{"compound": "NH2/Ir(211)", "system": "1.09 nm² cell", "method": "optB88-vdW//rev-vdW-DF2", "mean formation energy per adsorbate at 12.8 per nm², against NH3(g) and H2(g) [eV]": -0.14}